Computed values

r²SCAN+D3(BJ) predicts that Pb substituting for Sn in Hf2SnS3Se3 (P3m1) (1 in 4) has a substitution energy E_sub of 1.28 eV.

DFT (LDA) predicts that the (0001) facet of Fe6Ge4Zr (R-3m, #166) (6.6-Å-thick slab) (remark: not the ground state) has a magnetic moment of 1.42 μB/atom.

rev-vdW-DF2 predicts that the (100) facet of AuRh2Zr2 (P4/mbm, #127) (7.3-Å-thick slab) (remark: doubtful: the cells may differ in a second way, such as a distortion that only some of them made, so their differences needn't come from the stated change) has a work function φ of 4.15 eV.

BEEF-vdW predicts that Ag3Au2In2 (C2/m, #12) has a DOS within ~0.4 eV of EF of 0.270 states/eV per atom.